PBEsol predicts that orthorhombic WTiTa2Si4 (space group Pmm2, no. 25) has an enthalpy of formation of -0.34 eV atom⁻¹. PBEsol gives tetragonal ZnAu2Pd2 (space group I4/mmm, no. 139) an enthalpy of formation of -0.31 eV atom⁻¹. r2SCAN gives rhombohedral ZrNbCN (space group R3m, no. 160) an enthalpy of formation of -1.26 eV atom⁻¹. AM05 gives Ti2WB6 (space group R-3m) an enthalpy of formation of -0.88 eV atom⁻¹. MACE-MPA-0 (machine-learned potential) predicts that rhombohedral YSbO3 (space group R3m, no. 160) has an enthalpy of formation of -2.58 eV atom⁻¹. MACE-MPA-0 (machine-learned potential) predicts that ScMnCo4 (space group F-43m) has an enthalpy of formation of -0.18 eV atom⁻¹. PBEsol predicts that cubic AlPd (space group P2_13, no. 198) has an enthalpy of formation of -0.94 eV atom⁻¹. When AlPd (phase not stated) is measured, the formation enthalpy is -0.95 eV/atom. PBEsol gives cubic SnAgZr (space group F-43m, no. 216) an enthalpy of formation of -0.14 eV atom⁻¹. PET-MAD-S 1.6+D3(BJ) (machine-learned potential) gives monoclinic NbMg2N3 (space group C2/c, no. 15) an enthalpy of formation of -1.30 eV atom⁻¹. PET-OMAD-S (machine-learned potential) gives orthorhombic AlAgTi (space group Immm, no. 71) an enthalpy of formation of -0.18 eV atom⁻¹. PBEsol gives tetragonal TiNbSi (space group I4/mmm, no. 139) an enthalpy of formation of -0.68 eV atom⁻¹. r2SCAN gives tetragonal TaNa2SBr5 (space group I4mm, no. 107) an enthalpy of formation of -1.38 eV atom⁻¹. BLYP predicts that trigonal WHf2C3 (space group P-3m1, no. 164) has an enthalpy of formation of -0.71 eV atom⁻¹. r2SCAN predicts that In2ZnSiN4 (space group Pm) has an enthalpy of formation of -0.34 eV atom⁻¹. r2SCAN predicts that tetragonal AgEuSF (space group P4/nmm, no. 129) has an enthalpy of formation of -2.24 eV atom⁻¹. r2SCAN predicts that Mg3ZnSi4As8 (space group P1) has an enthalpy of formation of -0.38 eV atom⁻¹. HSE06 gives orthorhombic PtTa3N (space group Pmmm, no. 47) an enthalpy of formation of -0.71 eV atom⁻¹. r2SCAN predicts that monoclinic Ag2CuBa3O6 (space group C2/m, no. 12) has an enthalpy of formation of -1.69 eV atom⁻¹. PBEsol predicts that tetragonal Pt10RhIr (space group I4/mmm, no. 139) has an enthalpy of formation of 0.01 eV atom⁻¹. r2SCAN+D3(BJ) predicts that orthorhombic Hg2CdTe2Se (space group Cmc2_1, no. 36) has an enthalpy of formation of -0.32 eV atom⁻¹. vdW-DF-cx gives monoclinic Cu3GaLa2O6 (space group C2/m, no. 12) an enthalpy of formation of -1.96 eV atom⁻¹. LDA predicts that triclinic Ag2CaSiSe3S (space group P1, no. 1) (remark: doubtful: it relaxed to a cell whose proportions differ from the given one's by over 8%) has an enthalpy of formation of -0.72 eV atom⁻¹. r2SCAN+D3(BJ)-ATM gives Zn4Te3Se (space group P-43m) an enthalpy of formation of -0.60 eV atom⁻¹. MACE-MPA-0 (machine-learned potential) predicts that monoclinic K3BAs2 (space group C2/c, no. 15) has an enthalpy of formation of -0.36 eV atom⁻¹.